HSE06 run on MgGe₂ZnO₄ (Pmm2, #25) finished: calculated E_g^dir = 0.831 eV
PET-MAD-S 1.6 (machine-learned potential) run on Cs₂HgF₆ (cesium mercury fluoride) (Fm3̄m, #225) (remark: without LO-TO splitting) finished: highest optical phonon frequency at Γ = 456 1/cm